Computed values

| Formula | Space group | Method | Remark | Lowest q = 0 optical phonon frequency ν_opt (minus sign if imaginary) [cm⁻¹] |
|---|---|---|---|---|
| Ni4GeSi3 | Pm | GFN1-xTB (tight binding) | doubtful: it relaxed to a cell whose proportions differ from the given one's by over 8% | 77.28 |